Li<sub>2</sub>ScInTe<sub>4</sub> (space group Fdd2, no. 43) / MS0 (remark: doubtful: it includes the strain energy of another functional's geometry) / excess enthalpy over a mechanical mixture of Pnnm LiScTe<sub>2</sub> and Pnnm LiInTe<sub>2</sub> 11.96 meV per atom